{"compound": "C₁₀H₉BrN₂O₃", "space_group": "P1̄", "method": "r2SCAN+rVV10", "nearest neighbours (H–O) [Å]": 1.02, "nearest neighbours (H–N) [Å]": 1.03, "nearest neighbours (C–H) [Å]": 1.08, "nearest neighbours (C–O) [Å]": 1.23, "nearest neighbours (N–N) [Å]": 1.29, "nearest neighbours (C–N) [Å]": 1.32}
{"compound": "Sc₂Co", "space_group": "I4/mmm", "method": "DFT-r2SCAN", "absorption of a small sphere in water (400 to 700 nm) [μm²/μm³]": 16, "absorption of a small sphere in water (700 to 1350 nm) [μm²/μm³]": 5.5}
{"compound": "BaHfGe₂O₇", "space_group": "C2", "method": "DFT-r2SCAN", "nearest neighbours (Ge–O) [Å]": 1.73, "nearest neighbours (Hf–O) [Å]": 2.04, "nearest neighbours (Ba–O) [Å]": 2.55}
{"compound": "Ba3CuGa4", "space_group": "Pmmn", "method": "DFT-r2SCAN", "formation energy [eV per atom]": -0.4}
{"compound": "La₂ScIr₃Ge₄", "space_group": "P4̄m2", "method": "DFT-r2SCAN", "field gradient Vzz (La) [×10²¹ V/m²]": 5.55, "field gradient's asymmetry (La)": 0.14, "quadrupole coupling size (La) [MHz]": 27.6, "highest NQR line (La) [MHz]": 5.91, "field gradient Vzz (Sc) [×10²¹ V/m²]": 2.32, "field gradient's asymmetry (Sc)": 0.00}
{"compound": "Ba₈PdBi₅", "space_group": "I4̄", "method": "r2SCAN+rVV10", "electrons per atom (filled shells, Ba 5p)": 6.0, "band centre from the Fermi level (filled shells, Ba 5p) [eV]": -13.44, "electrons per atom (filled shells, Pd 4d)": 9.8, "band centre from the Fermi level (filled shells, Pd 4d) [eV]": -1.60, "electrons per atom (filled shells, Bi 6s)": 1.8, "band centre from the Fermi level (filled shells, Bi 6s) [eV]": -9.39}
{"compound": "BaSr2GeO", "space_group": "P4/mmm", "method": "r2SCAN+rVV10", "volume [Å³ per atom]": 27}
{"compound": "NpI2Br", "space_group": "C2/m", "method": "DFT-HSE06", "calculated band gap [eV]": 2.4}
{"compound": "Rb₃NaU₃Se₈", "space_group": "C2/m", "method": "r2SCAN+rVV10 shifted to the HSE06 gap", "calculated onset above band gap [eV]": 0.16, "onset of direct absorption at 10 per μm [eV]": 2.42, "direct absorption at 589 nm [per μm]": 0.00, "efficiency of an ideal solar cell 0.5 μm thick by direct absorption [%]": 13.4}
{"compound": "RbAuSiH₆", "space_group": "P1", "method": "DFT-r2SCAN", "nearest neighbours (Si–H) [Å]": 1.47, "nearest neighbours (Au–H) [Å]": 1.64, "nearest neighbours (Rb–H) [Å]": 2.72}
{"compound": "Mg2Rh", "space_group": "Cmcm", "method": "DFT-r2SCAN", "width of hyperbolic range [eV]": 0.00, "mean interband ε2 from 800 to 2500 nm": 28}
{"compound": "Ti₂Rh₅Pt", "space_group": "Pbam", "method": "DFT-r2SCAN", "states at the Fermi level [per eV per atom]": 0.62}
{"compound": "YAuIn2", "space_group": "Cmcm", "method": "DFT-r2SCAN", "states at the Fermi level per eV per atom of its element (Y 4d)": 0.75, "states at the Fermi level per eV per atom of its element (Au 5d)": 0.12, "states at the Fermi level per eV per atom of its element (In 5s)": 0.082, "states at the Fermi level per eV per atom of its element (In 5p)": 0.23}
{"compound": "VMnPd2", "space_group": "P4/mmm", "method": "DFT-r2SCAN", "absorption of a small sphere in water (400 to 700 nm) [μm²/μm³]": 9.8, "absorption of a small sphere in water (700 to 1350 nm) [μm²/μm³]": 4.3}
{"compound": "Ca₂InMoO₆", "space_group": "C2/m", "method": "r2SCAN+U", "mean Bader basin volume (Ca) [Å³]": 12.1, "mean Bader basin volume (In) [Å³]": 11.2, "mean Bader basin volume (Mo) [Å³]": 9.2, "mean Bader basin volume (O) [Å³]": 13.5}
{"compound": "VCoRhGe", "space_group": "I-4m2", "method": "DFT-r2SCAN", "shear modulus [GPa]": 72.0, "Young's modulus [GPa]": 194, "Poisson ratio": 0.35, "density [g/cm³]": 9.36, "hydrostatic bulk modulus [GPa]": 214, "universal anisotropy index": 0.67}